First-principles data

Nb2VIr5 (Amm2) by DFT-PBEsol => formation energy -0.55 eV/atom
LiScI$_{4}$ (lithium scandium iodide) (#12) by r2SCAN+D3(BJ) => formation energy -1.66 eV/atom